At the RPBE level, the (112̄1) face of LaPtTl [P6̄2m] shows a RPBE energy barrier for dissociative chemisorption of H₂(g) of 0.21 eV, a transition-state energy E_TS for dissociative adsorption of H₂ with the RPBE functional of 0.21 eV and a dissociative chemisorption energy of H₂ with fragments on neighbouring sites at the RPBE level of -0.01 eV.

According to r2SCAN+rVV10, LaSiI [P3̄m1] has a theoretical density of 5.34 g/cc, an E_hull (compound itself excluded from the hull) of -23 meV/atom, an E_coh per atom of 4.78 eV/atom and a density of states at the Fermi energy of 0.29 per eV per atom.

According to HSE06, with the vacuum from r2SCAN+rVV10, the (001) face of Sr₃Ga₂O₅I₂ [I4/mmm] has an IP_HSE06 of 6.92 eV and a hybrid-functional (HSE06) electron affinity at the most stable facet of 4.55 eV.

At the G0W0@r2SCAN level, NaBaAs [P4/nmm] (start: r²SCAN) shows a minimum direct gap from r²SCAN-based G₀W₀ of 1.42 eV and a minimum direct gap minus fundamental gap from G0W0 on top of r2SCAN of 0.09 eV.

At the r2SCAN+rVV10 level, Be₃ZnPo₂Te₂ [C2] shows a calculated VBM–CBM gap of 2.06 eV.

At the rev-vdW-DF2 level, AgSnF₇ [P1̄] shows a net magnetic moment μ of 0.00 μB per atom.

At the DFT-r2SCAN level, Li₄SiTeS₃ [Pnma] shows a calculated VBM–CBM gap of 2.83 eV.

At the DFT-r2SCAN level, CsNaPd₄Ge₄ [Pmc2₁] shows a formation energy of -0.45 eV/atom.